[r2SCAN+U] cubic sodium cobalt fluoride Na6CoF8 in Fm-3m: V_zz(Na) = 0.52 ×10²¹ V/m², Na quadrupolar asymmetry parameter η_Q = 0.68, abs(C_Q) for Na = 1.31 MHz, highest ν_NQR(Na) = 0.704 MHz, V_zz(Co) = 9.99 ×10²¹ V/m², Co quadrupolar asymmetry parameter η_Q = 0.00
[r2SCAN] hexagonal BaAg3Ga2 intermetallic in P6/mmm: V_zz(Ba) = 4.70 ×10²¹ V/m², Ba quadrupolar asymmetry parameter η_Q = 0.00, abs(C_Q) for Ba = 26.8 MHz, highest ν_NQR(Ba) = 13.4 MHz, V_zz(Ag) = 5.13 ×10²¹ V/m², Ag quadrupolar asymmetry parameter η_Q = 0.23
[r2SCAN+rVV10] triclinic C13H10Cl2N2PdS in P-1: V_zz(S) = -21.1 ×10²¹ V/m², S quadrupolar asymmetry parameter η_Q = 0.69, abs(C_Q) for S = 35.4 MHz, highest ν_NQR(S) = 19.0 MHz
[r2SCAN] orthorhombic barium strontium tin oxide BaSr2SnO5 in Immm: V_zz(Ba) = 14.2 ×10²¹ V/m², Ba quadrupolar asymmetry parameter η_Q = 0.11, abs(C_Q) for Ba = 81.3 MHz, highest ν_NQR(Ba) = 40.7 MHz, V_zz(Sr) = -6.85 ×10²¹ V/m², Sr quadrupolar asymmetry parameter η_Q = 0.72
[r2SCAN] tetragonal Bi2YbO4I in P4/mmm: V_zz(Bi) = -22.2 ×10²¹ V/m², Bi quadrupolar asymmetry parameter η_Q = 0.00, abs(C_Q) for Bi = 227 MHz, highest ν_NQR(Bi) = 37.8 MHz, V_zz(O) = 5.87 ×10²¹ V/m², O quadrupolar asymmetry parameter η_Q = 0.78
[r2SCAN] tetragonal Co2NiZn intermetallic in P4mm: V_zz(Ni) = -0.09 ×10²¹ V/m², Ni quadrupolar asymmetry parameter η_Q = 0.00, abs(C_Q) for Ni = 0.341 MHz, highest ν_NQR(Ni) = 0.171 MHz, V_zz(Zn) = -1.83 ×10²¹ V/m², Zn quadrupolar asymmetry parameter η_Q = 0.00
[r2SCAN] monoclinic calcium platinum germanide Ca2Pt6Ge in C2/m: V_zz(Ca) = 0.88 ×10²¹ V/m², Ca quadrupolar asymmetry parameter η_Q = 0.07, abs(C_Q) for Ca = 0.864 MHz, highest ν_NQR(Ca) = 0.185 MHz, V_zz(Ge) = -8.59 ×10²¹ V/m², Ge quadrupolar asymmetry parameter η_Q = 0.22
[r2SCAN] hexagonal Sc2Co3Rh intermetallic in P63/mmc: V_zz(Sc) = 0.14 ×10²¹ V/m², Sc quadrupolar asymmetry parameter η_Q = 0.00, abs(C_Q) for Sc = 0.722 MHz, highest ν_NQR(Sc) = 0.155 MHz, V_zz(Co) = -1.07 ×10²¹ V/m², Co quadrupolar asymmetry parameter η_Q = 0.31
[r2SCAN] orthorhombic InCuSb2S5 in Cmc21: V_zz(Cu) = -1.77 ×10²¹ V/m², Cu quadrupolar asymmetry parameter η_Q = 0.50, abs(C_Q) for Cu = 9.43 MHz, highest ν_NQR(Cu) = 4.91 MHz, V_zz(In) = 11.7 ×10²¹ V/m², In quadrupolar asymmetry parameter η_Q = 0.46
[r2SCAN] Ru2Zn3 in P4132: V_zz(Ru) = -6.75 ×10²¹ V/m², Ru quadrupolar asymmetry parameter η_Q = 0.00, abs(C_Q) for Ru = 75.1 MHz, highest ν_NQR(Ru) = 22.5 MHz, V_zz(Zn) = 6.67 ×10²¹ V/m², Zn quadrupolar asymmetry parameter η_Q = 0.29
[r2SCAN] hexagonal hafnium titanium indium carbide HfTiInC in P63mc: V_zz(Hf) = 14.4 ×10²¹ V/m², Hf quadrupolar asymmetry parameter η_Q = 0.00, abs(C_Q) for Hf = 1177 MHz, highest ν_NQR(Hf) = 252 MHz, V_zz(Ti) = 2.02 ×10²¹ V/m², Ti quadrupolar asymmetry parameter η_Q = 0.00
[r2SCAN] rhombohedral Pd2PtSn4 intermetallic in R-3m: V_zz(Pd) = -4.69 ×10²¹ V/m², Pd quadrupolar asymmetry parameter η_Q = 0.00, abs(C_Q) for Pd = 74.8 MHz, highest ν_NQR(Pd) = 22.4 MHz
[r2SCAN] monoclinic calcium osmium boride Ca2Os3B5 in C2: V_zz(Ca) = -2.84 ×10²¹ V/m², Ca quadrupolar asymmetry parameter η_Q = 0.31, abs(C_Q) for Ca = 2.80 MHz, highest ν_NQR(Ca) = 0.595 MHz
[r2SCAN+rVV10] tetragonal Sr(PF6)2 (strontium hexafluorophosphate) in P-4m2: V_zz(Sr) = -0.62 ×10²¹ V/m², Sr quadrupolar asymmetry parameter η_Q = 0.00, abs(C_Q) for Sr = 4.55 MHz, highest ν_NQR(Sr) = 0.759 MHz, V_zz(P) = 0.27 ×10²¹ V/m², P quadrupolar asymmetry parameter η_Q = 0.05
[r2SCAN] tetragonal La12InSn3 intermetallic in P4/mmm: V_zz(In) = -0.34 ×10²¹ V/m², In quadrupolar asymmetry parameter η_Q = 0.00, abs(C_Q) for In = 6.39 MHz, highest ν_NQR(In) = 1.06 MHz
[r2SCAN+U] triclinic MnK2Si4O10 in P-1: V_zz(Mn) = -5.11 ×10²¹ V/m², Mn quadrupolar asymmetry parameter η_Q = 0.53, abs(C_Q) for Mn = 40.8 MHz, highest ν_NQR(Mn) = 11.7 MHz
[r2SCAN] rhombohedral calcium lanthanum niobium oxide CaLa2NbO6 in R-3: V_zz(Ca) = 3.28 ×10²¹ V/m², Ca quadrupolar asymmetry parameter η_Q = 0.00, abs(C_Q) for Ca = 3.24 MHz, highest ν_NQR(Ca) = 0.693 MHz, V_zz(La) = 18.1 ×10²¹ V/m², La quadrupolar asymmetry parameter η_Q = 0.00
[r2SCAN] tetragonal titanium palladium nitride Ti3PdN in I4/mcm: V_zz(N) = 0.09 ×10²¹ V/m², N quadrupolar asymmetry parameter η_Q = 0.00, abs(C_Q) for N = 0.042 MHz, highest ν_NQR(N) = 0.032 MHz
[r2SCAN] orthorhombic Y2Rh4Ga5 intermetallic in Fmmm: V_zz(Y) = 13.0 ×10²¹ V/m², Y quadrupolar asymmetry parameter η_Q = 0.37, V_zz(Rh) = 5.55 ×10²¹ V/m², Rh quadrupolar asymmetry parameter η_Q = 0.58
[r2SCAN] tetragonal HfTi5Zn4 intermetallic in P4/mmm: V_zz(Hf) = -4.57 ×10²¹ V/m², Hf quadrupolar asymmetry parameter η_Q = 0.00, abs(C_Q) for Hf = 373 MHz, highest ν_NQR(Hf) = 79.8 MHz
[r2SCAN] tetragonal FeCo2Ni intermetallic in P4/mmm: V_zz(Fe) = -1.19 ×10²¹ V/m², Fe quadrupolar asymmetry parameter η_Q = 0.00, V_zz(Co) = 2.09 ×10²¹ V/m², Co quadrupolar asymmetry parameter η_Q = 0.81, abs(C_Q) for Co = 21.3 MHz, highest ν_NQR(Co) = 4.23 MHz
[r2SCAN+rVV10] triclinic (C2H10N2)(C4H2O4) in P-1: V_zz(N) = 3.14 ×10²¹ V/m², N quadrupolar asymmetry parameter η_Q = 0.40, abs(C_Q) for N = 1.55 MHz, highest ν_NQR(N) = 1.32 MHz
[r2SCAN] monoclinic CaAu8Al2 intermetallic in C2/m: V_zz(Ca) = -1.71 ×10²¹ V/m², Ca quadrupolar asymmetry parameter η_Q = 0.18, abs(C_Q) for Ca = 1.69 MHz, highest ν_NQR(Ca) = 0.360 MHz, V_zz(Al) = 1.06 ×10²¹ V/m², Al quadrupolar asymmetry parameter η_Q = 0.94
[r2SCAN+rVV10] RbK2UTe4 in P2/m: V_zz(Rb) = -3.14 ×10²¹ V/m², Rb quadrupolar asymmetry parameter η_Q = 0.59, abs(C_Q) for Rb = 10.1 MHz, highest ν_NQR(Rb) = 5.35 MHz
[r2SCAN+rVV10] monoclinic C5H5AgO4 in C2/c: V_zz(Ag) = -11.2 ×10²¹ V/m², Ag quadrupolar asymmetry parameter η_Q = 1
[r2SCAN] orthorhombic RbMgPO4 (rubidium magnesium phosphate) in Pna21: V_zz(Rb) = 4.06 ×10²¹ V/m², Rb quadrupolar asymmetry parameter η_Q = 0.45, abs(C_Q) for Rb = 13.1 MHz, highest ν_NQR(Rb) = 6.76 MHz, V_zz(Mg) = 0.37 ×10²¹ V/m², Mg quadrupolar asymmetry parameter η_Q = 0.51
[r2SCAN] FeV2Se4 in C2/m: V_zz(Fe) = -5.98 ×10²¹ V/m², Fe quadrupolar asymmetry parameter η_Q = 0.82, V_zz(V) = -2.16 ×10²¹ V/m², V quadrupolar asymmetry parameter η_Q = 0.45, abs(C_Q) for V = 2.72 MHz, highest ν_NQR(V) = 0.571 MHz
[r2SCAN+rVV10] Y3AlTe in C2/m: V_zz(Al) = 1.22 ×10²¹ V/m², Al quadrupolar asymmetry parameter η_Q = 0.35, abs(C_Q) for Al = 4.32 MHz, highest ν_NQR(Al) = 1.26 MHz, V_zz(Te) = -4.33 ×10²¹ V/m², Te quadrupolar asymmetry parameter η_Q = 0.49
[r2SCAN+rVV10] triclinic C4H8Cl2N8Zn in P-1: V_zz(Zn) = 2.03 ×10²¹ V/m², Zn quadrupolar asymmetry parameter η_Q = 0.73, abs(C_Q) for Zn = 5.97 MHz, highest ν_NQR(Zn) = 1.65 MHz
[r2SCAN] NZP-type calcium zirconium phosphate: V_zz(Ca) = -4.50 ×10²¹ V/m², Ca quadrupolar asymmetry parameter η_Q = 0.00, abs(C_Q) for Ca = 4.44 MHz, highest ν_NQR(Ca) = 0.951 MHz, V_zz(P) = -1.13 ×10²¹ V/m², P quadrupolar asymmetry parameter η_Q = 0.73
[r2SCAN] rhombohedral SnRb2Te3O12 in R-3m: V_zz(Te) = -17.4 ×10²¹ V/m², Te quadrupolar asymmetry parameter η_Q = 0.26
[r2SCAN] orthorhombic rubidium iron zirconium sulfide RbFeZrS3 in Cmcm: V_zz(Zr) = -2.15 ×10²¹ V/m², Zr quadrupolar asymmetry parameter η_Q = 0.84, abs(C_Q) for Zr = 9.17 MHz, highest ν_NQR(Zr) = 2.49 MHz